{"compound": "Fe2NiB", "space_group": "Pnma", "method": "LDA", "density of states N(E) averaged over approximately EF ± 0.4 eV [states/eV per atom]": 0.782, "spin polarization near the Fermi level [%]": -27.53, "largest local spin magnetic moment μ_spin [μB]": 2.051}
{"compound": "orthorhombic ordered Hf0.5Ti0.5Cr2", "space_group": "Pmma, no. 51", "system": "uniaxial [100] strain of -4.5%", "method": "r2SCAN+rVV10", "density of states N(E) averaged over approximately EF ± 0.4 eV [states/eV per atom]": 0.631, "E_strain [meV per atom]": 18.33, "uniaxial stress (+ tensile, − compressive) [GPa]": -9.250}